Task: estimate the DFT (PBEsol) result for Na3V6N11 (space group P4bm) (at 4 GPa).
Answer: dilatation ΔV/V -7.023 %